DFT results

According to HSE, a Vac_Y center in cubic Y2O3 in #206 (charge -2, spin 1/2, on the Y site with 6 O at a mean 2.28 Å, about C1 symmetry, nucleus: Y with 6 O at 2.24 to 2.30 Å, 4.37 Å from the atom with the most spin) (remark: this charge is never the stable one; the isotropic part lacks core polarization) has a ⁸⁹Y principal hyperfine coupling constant (smallest in magnitude) of -0.87 MHz, a ⁸⁹Y hyperfine A-tensor eigenvalue of second-largest magnitude of -0.90 MHz and a largest-magnitude principal component of A(⁸⁹Y) of -1.68 MHz.